DFT results

| Crystal | Case | Functional | Remark | ΔG⦵ at 25 °C [kJ/mol] |
|---|---|---|---|---|
| the aqueous conversion of [Ge(H3SiO4)2(OH)3]⁻ (trigonal bipyramidal, singlet, ligand bound by 2 O, protonated at O ×6) to [GeO(H3SiO4)2(OH)]⁻ (tetrahedral, singlet, ligand bound by 2 O, protonated at O ×6) | balanced by liquid water; ligand, in any protonation state: silicate | PBE0-D3(BJ)/SMD//B3LYP-D4 with no outer waters | not checked against measurements | 4.5 |
| aqueous conversion of [Pb(C2H3O2)2(H2O)] (roughly square pyramidal, singlet, ligand bound by 4 carboxyl O) to [Pb(C2H3O2)2] (pyramidal, with the ion at the apex, singlet, ligand bound by 4 carboxyl O) | balanced by liquid water; ligand, in any protonation state: acetate | ωB97M-V/SMD//B3LYP-D4 with no outer waters | not checked against measurements | 1.3 |
| aqueous conversion of [Fe(C3H3O4)(H2O)5]⁺ (octahedral, quintet, ligand bound by 1 carboxyl O, protonated at carboxyl O) to [Fe(C3H3O4)(H2O)3]⁺ (trigonal bipyramidal, quintet, ligand bound by 2 carboxyl O, protonated at carboxyl O) | balanced by liquid water; ligand, in any protonation state: malonate | LC-ωPBE-D3(BJ)/SMD//B3LYP-D4 with no outer waters | not checked against measurements | 0.0 |